compound & system & theory & remark & result \\
\hline
amorphous SiO2 with 4.1 OH per nm² & reaction [CH3O3S]* + MoO2Cl2 → Cl* + [CH3O3S]MoO2Cl at a full inhibitor layer of methanesulfonic acid (bound by MeSO3H + OH* → CH3SO3* + H2O; 3.4 per nm²), 1.45 nm² cell, gas at 10 Pa & transition-state theory on ωB97M-V//r²SCAN+rVV10 & not checked against measurements; an unconfirmed saddle; one patch of a glass that a learned potential made; the slab has a lower form; with estimated vibrations & Arrhenius activation energy E$_a$ with the adsorbed state as initial state, T = 400 °C 1.55 eV; base-10 logarithm of the unimolecular rate constant from the adsorbed state in s⁻¹ at 400 °C 0.8; common logarithm of the rate coefficient for the reverse process (per second) at 400 °C 5.5; log10 of the reaction probability per surface collision at 400 °C -11.7 \\
a-Al$_2$O$_3$ (7.2 OH/nm²) & reaction O-H* + MoO2Br2 → O-MoO2Br* + HBr at a full inhibitor layer of bis(dimethylamino)dimethylsilane (bound by SiMe2(NMe2)2 + H* → SiC4H12N* + C2H7N; 1.8 per nm²), less one molecule per cell,, A = 1.11 nm², P = 10 Pa & transition-state theory on rev-vdW-DF2//r²SCAN+rVV10 & not checked against measurements; one patch of a glass that a learned potential made; the slab has a lower form; with estimated vibrations & Arrhenius activation energy E$_a$ with the adsorbed state as initial state, T = 400 °C 0.64 eV; base-10 logarithm of the unimolecular rate constant from the adsorbed state in s⁻¹ at 400 °C 8.4; common logarithm of the rate coefficient for the reverse process (per second) at 400 °C 9.0; E$_a$ for desorption of the gaseous product (Arrhenius, 400 °C) 0.24 eV; base-10 logarithm of the product desorption rate constant in s⁻¹ at 400 °C 13.0; log10 of the reaction probability per surface collision at 400 °C -1.2 \\